First-principles data

## europium gallium silicide Eu2GaSi (Amm2)
r2SCAN+rVV10 results
V/N: 26.0 Å^3/atom

## lead bismuth telluride PbBi4Te7 (P-3m1)
optB86b-vdW results
V/N: 34.6 Å^3/atom

## lithium nickel silicide LiNi6Si4 (P-6m2)
r²SCAN results
crystal density: 6.00 g/cm3
energy relative to competing phases: 8 meV atom⁻¹
cohesive energy E_c: 4.87 eV atom⁻¹
density of states at the Fermi energy: 0.30 per eV per atom

## Sc5Te2 (Cmcm), (001) surface
r2SCAN+rVV10 results
WF: 3.34 eV

## Li2Mg2Ag5 intermetallic (P-1)
r²SCAN results
bulk modulus B_0: 63 GPa

## HfCuSiAs (P4/nmm)
r2SCAN+rVV10 results
V/N: 15.7 Å^3/atom

## bismuth gallium selenide BiGa7Se20 (Cm), (10-1) surface plane
r2SCAN+rVV10 results
E_surf: 0.14 J m⁻²

## NaSr8Cu15O16 (C2/m)
HSE results
bandgap calculated with spin–orbit coupling (SOC): 3.25 eV
crystal density: 5.38 g/cm3
energy relative to competing phases: 18 meV atom⁻¹

## Y2In intermetallic (Pnma), (112) surface plane
r²SCAN results
E_surf: 1.11 J m⁻²

## DySbTe3 (R3m)
HSE results
remark: 4f levels left out
calculated E_g (direct): 1.00 eV
bandgap calculated with spin–orbit coupling (SOC): 0.48 eV

## iridium silicide Ir3Si5 (P2_1/c)
r²SCAN results
crystal density: 10.07 g/cm3
energy relative to competing phases: -48 meV atom⁻¹
cohesive energy E_c: 6.25 eV atom⁻¹
experiment: density = 10.17 g/cm³ (monoclinic)

## Zr2Fe3Si (P63/mmc)
r²SCAN results
V/N: 14.6 Å^3/atom

## silver tin telluride Ag2SnTe3 (Imm2), neutral vacant Sn site (Vac_{Sn}), under tin-rich conditions
r2SCAN+rVV10 results
defect formation enthalpy ΔH_f: 1.97 eV

## Tl6Te3S (31-1) surface (C2/m)
r²SCAN results
E_surf: 0.17 J m⁻²

## potassium aluminum oxide KAlO2 (I-42d), (100) surface plane
r2SCAN+rVV10 results
E_surf: 1.49 J m⁻²

## BaMg8Hg15Cd8S32 (I-4)
HSEsol results
calculated bandgap energy: 1.71 eV

## CrNi6In intermetallic (P4/mmm)
r²SCAN results
elongation of the equilibrium morphology: 1
flatness of the Wulff polyhedron: 1.16
average surface energy of the equilibrium crystal shape: 1.92 J m⁻²
formation energy at a particle size of 5 nm: 0.173 eV atom⁻¹
particle sphericity from the Wulff construction: 0.93

## In4AsTe3 (I4/mmm), face: (1 1 2)
r2SCAN+rVV10 results
{112} Wulff area fraction: 0.0 %

## magnesium cadmium zinc telluride MgCd2ZnTe4 (I-4), (110) surface plane
the study of adsorption in HSE06+D4 (starting from r2SCAN's structures) results
energy of adsorption of CO from the D4-corrected HSE06 hybrid functional: -0.50 eV

## indium gallium nitride InGa26N27 (Fm-3m)
r2SCANh results
total magnetic moment per atom: 0.00 μ_B/atom

## SrGe(BO3)2 (10-14) surface (R-3)
r²SCAN results
ionization potential (IP): 6.59 eV

## ScGeO (P4/nmm)
r²SCAN results
crystal density: 4.74 g/cm3
energy relative to competing phases: 126 meV atom⁻¹
cohesive energy E_c: 5.80 eV atom⁻¹
density of states at the Fermi energy: 0.19 per eV per atom

## MnGeI4 (C2/m)
r2SCAN+rVV10 results
bulk modulus B_0: 19 GPa

## samarium bismuth oxide SmBi3O6 (Ia-3)
HSE results
remark: 4f levels left out
calculated E_g (direct): 3.73 eV
bandgap calculated with spin–orbit coupling (SOC): 3.28 eV